Computed values

PBEsol predicts that ordered Hf0.5Ti0.5Si2 (Amm2, no. 38) has a cell length a of 3.597 Å, a length of lattice vector b of 3.583 Å, a lattice parameter c of 13.90 Å, a density of 6.281 g cm⁻³, a mean nearest-neighbour (NN) spacing of 2.520 Å and a distance from hafnium to the closest atom in its first coordination shell of 2.653 Å.